vdW-DF3-opt1 gives Zr2ScRhCu2Al3 (Amm2) (remark: doubtful: it includes the strain energy of another functional's geometry) an energy of mixing from Zr3RhCu2Al3 and Sc3RhCu2Al3 in the P-62m structure of 5.840 meV/atom.